Simulation summary

Task: estimate the r2SCAN result for an N vacancy with added 2 H near the interface of Si3N4 on Si(001) (0.3 Å into the amorphous Si3N4 from interface 1) (remark: one site in one model; this method missed its lab check).
Answer: Si–H interatomic distance, q = +1 1.463 angstrom, ω_e of the Si-H stretch, charge state +1 2272 cm^-1, anharmonic Si-H stretch vibration wavenumber, q = +1 2191 cm^-1, harmonic ν(Si-D) at q = +1 1635 cm^-1 and Si-D stretch frequency including anharmonicity, defect charge +1 1593 cm^-1

Task: estimate the r2SCAN result for P_Si + H near the HfO₂/SiO₂/Si₀.₇₅Ge₀.₂₅(001) interface, Si₀.₇₅Ge₀.₂₅ pseudomorphically strained to Si (7.3 Å into the Si₀.₇₅Ge₀.₂₅ from interface 1, its upper (001) face against SiO₂) (remark: one site in one model; the passivant doesn't stay bonded at the defect; its depth differs with its charge; this method missed its lab check).
Answer: Si–H interatomic distance, q = 0 1.586 angstrom, ω_e of the Si-H stretch, charge state 0 1534 cm^-1, anharmonic Si-H stretch vibration wavenumber, q = 0 1408 cm^-1, harmonic ν(Si-D) at q = 0 1104 cm^-1 and Si-D stretch frequency including anharmonicity, defect charge 0 1038 cm^-1